Simulation summary

Within DFT (r2SCAN), TaNbNi2Si2 in Pmn21 (at 16 GPa) is found to have a density of states N(E) averaged over approximately E_F ± 0.4 eV of 0.528 states/eV per atom.